First-principles data

A Fe(Cu) center (site 2 of 2) in BaCu3O4 (Cmmm, No. 65) (1 in 12) was studied in DFT (PBEsol), where its lattice parameter a equals 5.466 Å, its unit-cell edge length b equals 10.96 Å, its unit-cell parameter c equals 3.929 Å, its average nearest-neighbor distance at the 4-coordinate dopant site equals 1.833 Å and its per-atom volume change ΔV/V0 equals 0.059 %. CuIn4AlSe8 (P-42m, No. 111) was studied in DD-r2SCANH, where its calculated max. energy gap near EF equals 1.418 eV and its calculated energy gap between occupied and unoccupied states equals 1.418 eV.